Simulation summary

NiAl(100)-Al surface carrying an atomic N adlayer (1.0 nm² cell) was studied in optB88-vdW//rev-vdW-DF2 (remark: not checked against measurements), where its ΔEf per adsorbate at 1.0 nm^-2 vs. N2(g), mean equals -1.58 eV and its ΔEf per adsorbate at 4.0 nm^-2 vs. N2(g), mean equals -1.64 eV.